crystal & symmetry & system & method & remark & result & lab value \\
\hline
Ta2NbIr & Fm-3m & (110) surface, 9.0 Å film & r²SCAN & - & electron work function 4.64 eV & - \\
hexagonal ordered TiSe0.5S0.5 & P-6m2, hexagonal & (11-20) facet, film thickness 9.8 Å & GGA-PBEsol & - & specific surface energy 1.31 J m-2 & - \\
orthorhombic HfO4Si & Cmmm, orthorhombic & (010) facet, film thickness 9.8 Å & LDA & - & theoretical band gap 0.92 eV & bulk HfO4Si (amorphous): band gap 6.0 eV \\
Ga2BAs3 & Imm2 & (100) surface, 7.6 Å film & revPBE+D3(BJ) & - & VBM depth below vacuum 4.82 eV & - \\
trigonal ordered In0.25Al0.75N & P3m1, trigonal & neutral point defect Al_In, 32-site supercell & GGA-PBE & - & avg. 1NN radial relaxation around the defect (+ outward, − inward) -0.192 angstrom; largest host-atom relaxation distance 0.244 angstrom & - \\
cubic AgAuIn & F-43m, cubic & (110) facet, film thickness 11.3 Å & PBE+D4 & doubtful: it includes the strain energy of another functional's geometry & specific surface energy 0.93 J m-2 & - \\
monoclinic GeO6Si2 & C2, monoclinic & neutral point defect Si_Ge, 36-site supercell & GGA-PBE & - & theoretical largest energy gap near the Fermi level 4.722 eV; theoretical gap between the highest occupied and lowest unoccupied levels 4.722 eV & - \\
MnFe3F8 & Cmmm & neutral Mn-on-Fe antisite (site 1 of 2), 24-atom cell & GGA-PBEsol & not the ground state & net spin magnetic moment per cell 35 Bohr magnetons; max. atomic spin moment ms 4.463 Bohr magnetons & - \\